Simulation summary

formula & space group & system & theory & result \\
\hline
Cu$_2$CdSnSeTe$_3$ & No. 8 & - & hybrid DFT (HSE06) & calculated occupied-unoccupied gap 0.665 eV \\
CuTiO$_3$ & No. 2 & N incorporated on the O sublattice ($\mathrm{N_{O}}$) (site 3 of 3), 1 of 18 replaced & HSEsol & calculated occupied-unoccupied gap 1.693 eV; total magnetization of the cell 1 μ_B; largest local magnetic moment (spin contribution) 0.747 μ_B \\